Computed values

Calculations on MgCdZn2O4 [Pm] (-1.6% biaxial strain in the (001) plane) with DFT-LDA yield an orientationally averaged effective hole mass (harmonic average) of 0.418 m₀.